[r2SCAN] SrSb2Sc2O7 in R32, No. 155: volume = 18.5 Å³ per atom
[r2SCAN] Tl2SCl6 in Immm, on the lattice of K2SCl6: computed band gap = 2.20 eV